First-principles data

GGA-PBEsol run on LaGeBi in Cmcm finished: resistivity at 300 K of a square wire 8 nm wide, with spin-orbit coupling = 42.1 μΩ cm
GGA-PBEsol run on TaMoTe4 in Pmn21 finished: resistivity at 300 K of a square wire 8 nm wide, with spin-orbit coupling = 52.6 μΩ cm
GGA-PBEsol run on Sc2HfN3 in P-3m1 finished: resistivity at 300 K of a square wire 8 nm wide, with spin-orbit coupling = 28.0 μΩ cm
GGA-PBEsol run on Y2Pt2In in P4/mbm finished: resistivity at 300 K of a square wire 8 nm wide, with spin-orbit coupling = 44.4 μΩ cm
GGA-PBEsol run on Nb4GeC2 in Cmcm finished: resistivity at 300 K of a square wire 8 nm wide, with spin-orbit coupling = 49.7 μΩ cm
GGA-PBEsol run on TlY5Te4 in I4/m finished: resistivity at 300 K of a square wire 8 nm wide, with spin-orbit coupling = 54.0 μΩ cm